Calculated properties

formula & system & functional & bond length C-H [Å] & shortest bond length C-C [Å] & longest bond length C-C [Å] & bond length C-Zr [Å] & height above the adsorbate-free surface's top heavy atom [Å] \\
\hline
bare Ru(0001) surface & C atom (bonded to H, 2 C and Zr; one of 5 alike) of intact adsorbed ZrCp(NMe2)3, surface coverage 0.99 nm⁻² & r²SCAN+rVV10 & 1.08 & 1.40 & 1.42 & 2.64 & 5.1 \\